r2SCAN meta-GGA predicts that monoclinic Tc2Nd5O12 (space group C2/m, No. 12) has a first-neighbor distance r(Tc–O) of 1.95 Å and a first-neighbor distance r(Nd–O) of 2.36 Å.
r2SCAN meta-GGA predicts that La3FeZn (space group C2/m) has a max. atomic-sphere spin moment ms of 2.58 μ_B.
r2SCAN+U predicts that GdTi2O5 (space group Pbam) has a formation energy from the elements of -3.48 eV per atom.
r2SCAN meta-GGA gives monoclinic CrK2F8 (space group C2/m, No. 12) a modulus of the chromium nuclear quadrupole coupling e²Qq/h of 36.3 MHz and a max. NQR freq. (Cr) of 18.2 MHz.
r2SCAN+U predicts that trigonal CrAcGeO6 (space group P-31c, No. 163) has a valence-band effective DOS at 300 K of 3.9e+20 cm^-3, an energy offset ΔE to the next same-spin valence band of 0.00 eV and a separation of the valence-band edges of the two spin channels of 0.65 eV.
r2SCAN meta-GGA predicts that rhombohedral AmK6O6 (space group R-3, No. 148) has an O 2p orbital occupancy per atom of 4.9 and an occupied O 2p band centre relative to the VBM of -1.90 eV.
r2SCAN meta-GGA predicts that Rh2TaIn (space group I4/mmm) has a formation energy from the elements of -0.54 eV per atom.
r2SCAN+rVV10 predicts that C20H13NO2 (space group P21) has an EFG Vzz (N) of -7.77 ×10²¹ V/m², a N-site field-gradient asymmetry parameter of 0.24, a modulus of the nitrogen nuclear quadrupole coupling e²Qq/h of 3.84 MHz and a max. NQR freq. (N) of 3.11 MHz.